With PBE, we obtain for HfMoN2 [P-6m2] (-1% (0001) biaxial strain) a N(E) within ~0.2 eV of E_F of 0.605 states/eV per atom, a strain energy of 3.503 meV/atom and an average of the two in-plane principal stresses (tension taken as positive) of -4.799 GPa.

With PBEsol, we obtain for SnGeAs2 [I-42d] a N(E) within ~0.2 eV of E_F of 0.304 states/eV per atom.

Calculations on ClOTi [Pmmn] (-3% (001) biaxial strain) with r²SCAN yield a N(E) within ~0.2 eV of E_F of 0.519 states/eV per atom.

Calculations on W2Mo5 [C2/m] with LDA yield a N(E) within ~0.2 eV of E_F of 0.575 states/eV per atom.

Calculations on BaO6Ru2Sr [Amm2] (+1.5% (100) biaxial strain) with PBE yield a N(E) within ~0.2 eV of E_F of 0.549 states/eV per atom, a DOS spin polarization near E_F of -4.64 %, a largest local magnetic moment (spin contribution) of 0.351 Bohr magnetons, a strain energy of 4.635 meV/atom and an average of the two in-plane principal stresses (tension taken as positive) of 4.006 GPa.

Calculations on YPb3 [Pm-3m] (at 10 GPa) with PBE yield a N(E) within ~0.2 eV of E_F of 0.544 states/eV per atom and an average electron speed at the Fermi level of 7.432 10⁵ m/s.

With r²SCAN, we obtain for tetragonal Si2W (-2.25% (100) biaxial strain) a N(E) within ~0.2 eV of E_F of 0.079 states/eV per atom, a strain energy of 24.83 meV/atom and an average of the two in-plane principal stresses (tension taken as positive) of -13.51 GPa.

Calculations on F2N2PbSi [Cmmm] (P = 2.5 GPa) with AM05 (remark: doubtful) yield a N(E) within ~0.2 eV of E_F of 0.365 states/eV per atom.

With r²SCAN, we obtain for eta-AuSn4 [Ccce] (+1% biaxial strain in the (001) plane) a N(E) within ~0.2 eV of E_F of 0.421 states/eV per atom, a strain energy of 1.711 meV/atom and an average of the two in-plane principal stresses (tension taken as positive) of 0.900 GPa.

With PBE, we obtain for Cr2MoNbP4 [Pm] (P = 6 GPa) a N(E) within ~0.2 eV of E_F of 0.598 states/eV per atom, a DOS spin polarization near E_F of 8.87 % and a largest local magnetic moment (spin contribution) of 1.974 Bohr magnetons.

With PBEsol, we obtain for La [Im-3m] a N(E) within ~0.2 eV of E_F of 2.812 states/eV per atom and an average electron speed at the Fermi level of 3.083 10⁵ m/s.

Calculations on Na2NF [P-6m2] (at 5 GPa) with PBE yield a N(E) within ~0.2 eV of E_F of 0.254 states/eV per atom.